Calculated properties

| crystal | symmetry | functional | conduction-band effective mass [mₑ] |
|---|---|---|---|
| O6PdSb2Sr | R3, #146 | DFT (PBEsol) | 1.15 |